First-principles data

| Compound | Symmetry | System | Functional | Result |
|---|---|---|---|---|
| Na2MgZrSeS3 | Pm, No. 6 | - | DFT-HSE06 | theoretical E_g (direct) 1.737 eV; reciprocal of the direction-averaged inverse hole effective mass 0.613 m0 |
| Gd2CuO4 | I4/mmm, No. 139 | - | DFT-r2SCAN | magnetic moment per atom 2.01 μ_B/atom |
| Pd5Cu | Cmmm, No. 65 | under biaxial strain of +1.5% in the (001) plane | MEAM (force field) | volume 14.2 Å³/atom |
| InAl5As4P2 | P3m1 | at 6 GPa | DFT-r2SCAN | theoretical band gap 1.80 eV |
| Mo3WTe8 | Imm2, No. 44 | - | DFT (LDA) | volume 24.5 Å³/atom |
| TeSe2 | P41212 | - | DFT-r2SCAN | volume 31.8 Å³/atom |
| C2F3N | P2_1/c, No. 14 | at p = 1.5 GPa | optB88-vdW | theoretical E_g (direct) 6.890 eV |
| FeMn2Ni | P2/m, No. 10 | cell parameters taken from FePd2Ni | DFT-r2SCAN | magnetic moment per atom 2.77 μ_B/atom |
| Ca2Li2STeF2 | P4mm, No. 99 | - | vdW-DF3-opt1 | theoretical E_g (direct) 2.172 eV |
| MgPbBi2 | P4/mmm, No. 123 | - | DFT-PBEsol | heat of formation -0.05 eV per atom |
| C6H3Cl3 | C2/c, No. 15 | at p = 4 GPa | r2SCAN+rVV10 | electron effective mass m* 2.07 m0 |
| BaMoV2O8 | P-3m1, No. 164 | - | DFT-r2SCAN | bulk modulus 71 GPa |
| Ti5Pd | P4/mmm | +1.6% uniaxial strain along [001] | DFT-PBEsol | electronic DOS in a window of about ±0.2 eV centered on the Fermi energy 1.241 states/eV per atom; strain energy 0.836 meV per atom; axial stress under uniaxial loading (tensile positive) 1.261 GPa |
| ZrMoWO8 | Cm | +1.5% uniaxial strain along [010], other dimensions held | GLLB-SC | electron effective mass m* 1.22 m0 |
| Ag2ZnBr2I2 | P1, No. 1 | - | DFT (LDA) | theoretical band gap 1.68 eV |
| K2Li4SbAs | Pmm2, No. 25 | - | SCAN | theoretical E_g (direct) 1.132 eV |